First-principles data

Task: estimate the r2SCAN result for PbBeGeO4 (P63).
Answer: V/N 14 Å^3/atom

Task: estimate the r2SCAN result for the Ti3Rh2In3 (20-21) surface (P-62m).
Answer: surface energy γ 1.6 J/m^2

Q: What does r2SCAN give for Nb2Si (I4/mcm)?
A: The r2SCAN electron-phonon resistivity at 300 K in the lowest-resistivity direction, including any SOC correction is 30.36 μΩ-cm.

Q: What does r2SCAN give for Ca2AuIn (P4/mmm)?
A: The bulk modulus B is 46 GPa.

Q: What does r2SCAN give for pyrite-type magnesium ditelluride (Pa-3)?
A: The bulk modulus B is 41 GPa.

Q: What does r2SCAN with the coupling to phonons give for Zr2ZnC (Cmcm)?
A: The γ (r2SCAN, with SOC correction if any) is 4.54 mJ/(mol K²).

Q: What does r2SCAN give for Ba3Sn2 (P4/mbm) (temperature: 300)?
A: The four-phonon scattering rate of heat-carrying phonons normalized to their total rate at 300 K (Boltzmann equation, r2SCAN functional) is 11.0 % and the MFP below which phonons contribute 50% of κ_lat at 300 K (r²SCAN, BTE) is 13.0 nm.

Q: What does r2SCAN give for Ho2RuZn3 (R-3m) (remark: 4f moments left out)?
A: The total magnetic moment per atom is 0.0 μ_B/atom.

Q: What does r2SCAN give for Y6O (Pnma)?
A: The V/N is 28 Å^3/atom.

Task: estimate the HSEsol, of the electrons alone, at long wavelengths result for Rb2Sb4S7 (P21/c).
Answer: optical refractive index 2.645 and birefringence magnitude 0.592

In the lab, Ni3Si (Pm-3m) shows a resistivity of 93 μΩ cm (293 K).
Task: estimate the phonons alone in r2SCAN, at 300 K result for β1-trinickel silicide (spin-orbit: if heavy).
Answer: intrinsic (phonon-limited) resistivity ρ at 300 K 36.36 μΩ-cm and r2SCAN electron mean free path at 300 K, including any spin-orbit correction 9.5 nm

Task: estimate the the Bethe-Salpeter equation (on r2SCAN's bands) result for LiNdTi2O6 (Pmc21).
Answer: S1 exciton binding energy (BSE) 0.744 eV, energy of the lowest singlet exciton relative to the lowest triplet 129.7 meV, polarization-maximized oscillator strength of the lowest bright excitonic transition 0.4 per nm³, total oscillator strength density of the lowest-lying bright exciton 0.13 per nm³, energy difference ΔE between the first non-dark singlet state and the lowest singlet state 47 meV and energy separation from S1 to the first bright excitonic state 119 meV

Q: What does r2SCAN0 give for K3Sc(BO3)2 (P-3m1)?
A: The computed smallest valence-to-conduction band separation at the same k-point is 5.50 eV, the mass density is 2.82 g/cm³ and the formation energy with respect to competing phases is -19 meV/atom.

Q: What does r2SCAN+rVV10 give for the (31-3) surface of AgMg2InS4 (Cm)?
A: The surface energy γ is 0.7 J/m^2.

Q: What does Boltzmann equation in r2SCAN, with Sc's mass set to 167.3 give for Sc2GeO5 (P21/c) (temperature: 300, mass of: Sc, mass: 167.3)?
A: The average lattice thermal conductivity at 300 K (BTE, r2SCAN) with the atomic mass of one element changed is 1.49 W/m·K, the maximum directional κL at 300 K from the r2SCAN phonon Boltzmann transport equation with one element's mass modified is 1.59 W/m·K, the lattice thermal conductivity along the least conductive direction at 300 K (BTE, r2SCAN, one element's atomic mass modified) is 1.38 W/m·K, the lattice thermal conductivity anisotropy κ_max/κ_min at 300 K with one element's mass changed (BTE, r2SCAN) is 1.15, the direction-averaged κL at 300 K without isotope scattering (r2SCAN phonon BTE, modified atomic mass for one element) is 1.49 W/m·K and the mean relative phonon linewidth at 300 K (BTE, r2SCAN, one element's mass changed) is 4.97 %.

Q: What does r2SCAN+rVV10 give for Ti5CN4 (R-3m)?
A: The photon-energy span of the hyperbolic band is 0.00 eV, the chroma is 27, the L* value is 65, the a* (+ red, − green) is 24, the b* (yellowness/blueness) is 13 and the smallest eigenvalue of the plasma frequency tensor is 6.17 eV.